formula  space group  case  experiment  theory  remark  static dielectric constant
Ga₂InScO₆  P3̄m1, trigonal  -3% biaxial strain in (101̄0), no Poisson relaxation  -  PBEsol  -  16
Al4PAs2Sb  Pmm2  +2% biaxial strain in the (001) plane  -  PBEsol  doubtful  12
ZnMgO₂  P4/mmm, tetragonal  +3% biaxial strain parallel to (001)  -  PBE  -  30
Zn₂CdMgO₄  Amm2, orthorhombic  +1.2% biaxial strain parallel to (001)  -  PBE  doubtful  10
Tl2SiF6  Fm-3m  -  -  r2SCAN  -  12
ZrHf₃O₈  Amm2, orthorhombic  -  -  PBEsol  -  58
SiO₂ (silica)  P3₁21, trigonal  +2.4% biaxial strain parallel to (0001)  unstrained SiO2 (quartz, P3121): static permittivity 4.5 (approximate)  LDA  -  5
monoclinic hafnium oxide  -  P = 3 GPa  HfO2 (monoclinic, P21/c) at ambient pressure: static permittivity 17  PBEsol  -  17
BeSnS₂  Cm, monoclinic  -  -  PBE+D3(BJ)  -  16
Be₂RbBO₃F₂  R32, rhombohedral  -  -  PBE  -  5
Mg₆S₃Te₂Se  P31m, trigonal  -  -  PBE  -  8
Si₂N₂O (disilicon dinitride oxide)  Cmc2₁, orthorhombic  -2% biaxial strain parallel to (001)  unstrained Si2N2O (orthorhombic, Cmc21): static permittivity 6.1 (ceramic, sintered with Li2O additive)  PBEsol  -  6
ZrO2  P42/nmc  -1.5% biaxial strain in the (001) plane  unstrained ZrO2 (tetragonal, P42/nmc): static permittivity 26 (ceramic, 298 K, at 100 kHz)  PBEsol  -  38
AlGaN₂  P4/mmm, tetragonal  -0.8% biaxial strain parallel to (001)  -  PBEsol  -  30
KTaO3  Pm-3m  -  static permittivity 243 (cubic)  PBEsol  -  472
wurtzite MgO  P63mc  +1.12% shear strain between [1-100] and [11-20]  unstrained MgO (phase not stated): static permittivity 9.65 (298 K, 10^2 to 10^8 Hz)  PBEsol  -  6
ferroelectric lithium niobate  R3c, rhombohedral  -0.5% biaxial strain parallel to (101̄0)  unstrained LiNbO3 (R3c): static permittivity 28 (single crystal, 298 K, component along modulating field)  PBEsol  -  39
CaC2-type barium peroxide  -  +2% biaxial strain in (110), no Poisson relaxation  unstrained BaO2 (C11, I4/mmm): static permittivity 10.7 (at 2 MHz)  PBE  -  24
wurtzite AlSb  P63mc  +0.8% biaxial strain in the (0001) plane  unstrained AlSb (F-43m): static permittivity 11 (300 K)  PBEsol  doubtful  13
beta-stannous fluoride  -  -  -  PBEsol  -  17
Na₂O (sodium oxide)  Fm3̄m, cubic  -  static permittivity 15 (at 450 MHz)  PBEsol  -  7
CdPbF₄  P4/mmm, tetragonal  -  -  PBE  -  16
2H-tungsten diselenide  -  -  static permittivity 9 (along c)  PBE+D3(BJ)  -  13
MgTe (magnesium telluride)  Fm3̄m, cubic  -  MgTe (β, wurtzite, P63mc): static permittivity 6.1  PBEsol  -  22
InScN₂  Pmn2₁, orthorhombic  ε_[001] = +1.6%, uniaxial  -  r2SCAN  -  12
LiNa₂KO₂  I4mm, tetragonal  -  -  PBEsol  -  21
delafossite CuRhO2  R-3m  -  -  PBEsol  doubtful  13
Al₃P₂As  P3m1, trigonal  ε_[0001] = -3.6%, uniaxial  -  r2SCAN+D3(BJ)-ATM  -  10
TiO2  Fd-3m  +1.5% biaxial strain in the (001) plane  unstrained TiO2 (rutile, P42/mnm): static permittivity 173 (single crystal, along the principal crystal axis)  PBE  -  8
ThO₂ (thorium dioxide)  Fm3̄m, cubic  -1% biaxial strain parallel to (001)  unstrained ThO2 (Fm-3m): static permittivity 18.9 (298 K)  PBEsol  -  19
CuAu-ordered AlGaAs₂  -  +2% biaxial strain parallel to (001)  -  PBE  doubtful  15
AlGa3N4  P-43m  on the lattice of Sc3AlN4  -  PBEsol  doubtful  14